DFT results

Compound; Space group; System; Method; Remark; Result
zinc-blende GaAs; F-43m; Sn on Ga's site next to a vacancy of As, charge 0, atom: Ga with 3 As at 2.48 to 2.70 Å and 1 Ga at 2.78 Å, 2.0 Å from the defect; r2SCAN; the vacancy's electrons may be shared out unevenly; "Bader charge of Ga (ground state) 0.46 e; change in the Bader charge of Ga (from the perfect crystal) -0.21 e"
4H-SiC; -; Ga-H pair (Ga_Si–H_i), 4H polytype, charge -1, spin 1/2, on the quasi-cubic site of Si, about Cs symmetry, nucleus: Si with 4 C at 1.88 to 1.89 Å, 3.97 Å from the atom with the most spin; PBEsol on HSE06 geometries; "this charge is never the stable one; the isotropic part lacks core polarization"; "isotropic ²⁹Si hyperfine coupling a -30.6 MHz; axial ²⁹Si hyperfine coupling b (A∥ = a + 2b) -3.11 MHz"